First-principles data

Ga₂Ti₂O₇ (P-1) was studied in r2SCAN+U, where its calculated band gap equals 3.5 eV.
BaSc₂Si₃O₁₀ (P2₁/m) was studied in HSE, where its calculated band gap equals 6.8 eV.